We ran DFT-HSE06 on the N–Sc complex (N_{O}–Sc_{Hf}) in m-hafnium oxide (remark: the host may rearrange around N_O(+3)) and found that its binding energy (positive if they attract) (N_O(+3) + Sc_Hf(-1) → N_O–Sc_Hf(+2)) is 1.28 eV.